First-principles data

SiGe (P-3m1), +2.4% equibiaxial strain in (0001), other strain components zero
functional: Tersoff (force field)
energy relative to the unstrained cell: 15.84 meV/atom
mean in-plane stress, positive in tension: 4.716 GPa

Sc2H3P3O9 (P63/m), +3.6% equibiaxial strain in (0001), other strain components zero
functional: PBE
energy relative to the unstrained cell: 4.153 meV/atom
mean in-plane stress, positive in tension: 1.253 GPa

ZnO, +1.2% [0001] uniaxial strain
functional: PBE
energy relative to the unstrained cell: 0.741 meV/atom
uniaxial stress, positive in tension: 1.739 GPa

Cu7InO4 (C2/m), biaxially strained by +2.25% in the (001) plane
functional: r²SCAN
energy relative to the unstrained cell: 1.875 meV/atom
mean in-plane stress, positive in tension: 0.983 GPa

1T-SnSe2 (P-3m1), shear strain of +1.5% between the [1-100] and [11-20] directions
functional: PBE+D3
energy relative to the unstrained cell: 0.697 meV/atom
shear stress: 0.553 GPa

TiSnPb2O6 (R3m), +1.6% [0001] uniaxial strain
functional: PET-OMat-S (machine-learned potential)
energy relative to the unstrained cell: 1.646 meV/atom
uniaxial stress, positive in tension: 2.473 GPa

Y2AgGe2 (P4/mbm), +2% equibiaxial strain in (100), other strain components zero
functional: PBE
energy relative to the unstrained cell: 9.178 meV/atom
mean in-plane stress, positive in tension: 3.423 GPa

Cu2InAlO4 (P-3m1), -1% uniaxial strain along [0001]
functional: PBE
energy relative to the unstrained cell: 1.311 meV/atom
uniaxial stress, positive in tension: -3.359 GPa